Simulation summary

Crystal & Symmetry & Theory & Electron λ$_{mfp}$(300 K) [nm] \\
\hline
BaMgAl$_{2}$Si & I4mm, no. 107 & phonons alone in PBEsol, at 300 K & 8.4 \\